DFT results

At the PBEsol on HSE06 geometries level, a F–Hf defect pair (FO–HfY) in C-type Y2O3 (charge -1, spin 1/2, on the Y site with 6 O at a mean 2.28 Å, about C1 symmetry, nucleus: F with 3 Y at 2.26 to 2.38 Å, part of the defect, 2.32 Å from the atom with the most spin) shows a net spin on the atom (in its Voronoi cell) of 0.005 electrons. According to HSE06, S on O's site in rutile SnO2 in P42/mnm (charge +1, spin 1/2, about C2v symmetry, nucleus: Sn with 5 O at 1.91 to 2.08 Å and 1 S at 2.36 Å, 2.36 Å from the atom with the most spin) (remark: this charge is never the stable one) has a net spin on the atom (in its Voronoi cell) of -0.005 electrons, a net s spin on the atom (in its PAW sphere) of -0.003 electrons, a net p spin on the atom (in its PAW sphere) of -0.005 electrons, a net d spin on the atom (in its PAW sphere) of -0.003 electrons and a net f spin on the atom (in its PAW sphere) of 0.001 electrons. According to PBEsol on HSE06 geometries, Pt incorporated on the Hf sublattice (PtHf) in hafnium zirconium oxide (HfZrO4) in Pc, No. 7 (polar orthorhombic phase, Hf and Zr in alternate (001) planes, charge -3, spin 1/2, about C1 symmetry, nucleus: Zr with 7 O at 2.02 to 2.33 Å and 1 Pt at 2.77 Å, 2.77 Å from the atom with the most spin) (remark: this charge is never the stable one) has a net spin on the atom (in its Voronoi cell) of 0.009 electrons. According to PBEsol on HSE06 geometries, an Au–Ge defect pair (AuSi–GeSi) in diamond cubic Si (charge 0, spin 3/2, about C3v symmetry, nucleus: Si with 4 Si at 2.34 to 2.36 Å, 3.87 Å from the atom with the most spin, mean of 6 alike) (remark: the ground state is unsure) has a net spin on the atom (in its Voronoi cell) of 0.042 electrons. At the DD-PBE0 on HSE06 geometries level, a Mg–O defect pair (MgSi–OC) in 4H-SiC in P63mc, No. 186 (4H polytype, charge +1, spin 1/2, on the hexagonal site of C and the quasi-cubic site of Si, about C1 symmetry, nucleus: Si with 4 C at 1.86 to 1.90 Å, 1.86 Å from the atom with the most spin) shows a net spin on the atom (in its Voronoi cell) of 0.008 electrons. According to HSE06, an Y–H defect pair (Y(La)–H(i)) in hexagonal La2O3 (charge 0, spin 1/2, about Cs symmetry, nucleus: La with 7 O at 2.35 to 2.74 Å, 4.81 Å from the atom with the most spin, mean of 2 alike) (remark: this charge is never the stable one) has a net spin on the atom (in its Voronoi cell) of 0.003 electrons, a net p spin on the atom (in its PAW sphere) of 0.001 electrons, a net d spin on the atom (in its PAW sphere) of 0.001 electrons and a net f spin on the atom (in its PAW sphere) of 0.001 electrons. According to PBEsol on HSE06 geometries, Co incorporated on the Si sublattice (CoSi) in sinoite (Si2N2O) (charge 0, spin 5/2, about C1 symmetry, nucleus: Co with 1 O at 1.78 Å and 3 N at 1.81 to 1.84 Å, part of the defect and with the most spin) has a net spin on the atom (in its Voronoi cell) of 2.946 electrons. At the HSE06 level, C on As's site next to a vacancy of As in zinc-blende GaAs in F-43m (charge -1, spin 1/2, about C1 symmetry, nucleus: Ga with 4 As at 2.45 to 2.48 Å, 4.09 Å from the atom with the most spin) (remark: this charge is never the stable one) shows a net spin on the atom (in its Voronoi cell) of 0.029 electrons, a net s spin on the atom (in its PAW sphere) of 0.010 electrons, a net p spin on the atom (in its PAW sphere) of 0.012 electrons and a net d spin on the atom (in its PAW sphere) of 0.003 electrons. At the HSE06 level, an Ir interstitial defect (Ir(i)) in wurtzite GaN in P63mc, No. 186 (charge 0, spin 1/2, about Cs symmetry, nucleus: Ir with 3 N at 1.99 to 2.44 Å and 5 Ga at 2.21 to 2.58 Å, part of the defect and with the most spin) shows a net spin on the atom (in its Voronoi cell) of 0.515 electrons, a net s spin on the atom (in its PAW sphere) of 0.035 electrons, a net p spin on the atom (in its PAW sphere) of 0.007 electrons and a net d spin on the atom (in its PAW sphere) of 0.500 electrons. According to DD-PBE0 on HSE06 geometries, a Ga–vacancy defect pair (GaGe–VGe) in diamond-cubic Ge in Fd-3m, No. 227 (at the measured lattice, charge 0, spin 1/2, about Cs symmetry, nucleus: Ge with 4 Ge at 2.45 to 2.46 Å, 4.15 Å from the atom with the most spin, mean of 2 alike) (remark: sensitive to the k-mesh) has a net spin on the atom (in its Voronoi cell) of 0.031 electrons. According to r2SCAN on HSE06 geometries, Y on Al's site next to Y on Al's site in wurtzite AlN in P63mc (charge -1, spin 1/2, about Cs symmetry, nucleus: N with 4 Al at 1.87 to 1.94 Å, 3.64 Å from the atom with the most spin) has a net spin on the atom (in its Voronoi cell) of 0.045 electrons. According to PBEsol on HSE06 geometries, a Sn–Y defect pair (SnHf–YHf) in monoclinic HfO2 (charge 0, spin 1/2, about C1 symmetry, nucleus: Hf with 7 O at 2.00 to 2.32 Å, 2.16 Å from the atom with the most spin) has a net spin on the atom (in its Voronoi cell) of -0.010 electrons.